Ho2Sn2O7 (Fd-3m), 119Sn Mössbauer spectrum by r²SCAN -> isomer shift at Sn nuclei (CaSnO<sub>3</sub> or SnO<sub>2</sub> standard) 0.11 mm/s, quadrupole splitting (QS) at the Sn site -0.84 mm/s, EFG tensor eigenvalue V<sub>zz</sub> for Sn 10.2 ×10²¹ V/m², asymmetry parameter of the electric field gradient at Sn 0.00
ScCo4Sn (F-43m), 119Sn Mössbauer spectrum by r²SCAN -> isomer shift at Sn nuclei (CaSnO<sub>3</sub> or SnO<sub>2</sub> standard) 1.32 mm/s, quadrupole splitting (QS) at the Sn site 0.00 mm/s